DFT results

Ca2Ga4GeLaSi3Y (space group Cm) by HSE → N(E) within ~0.4 eV of EF 0.300 states/eV per atom, enthalpy of mixing ΔH_mix from the C2/m end members Ca2LaYGa4Si4 and Ca2LaYGa4Ge4 2.446 meV/atom
AlCo3 (space group I4/mmm) by GGA-PBEsol (remark: doubtful) → N(E) within ~0.4 eV of EF 1.174 states/eV per atom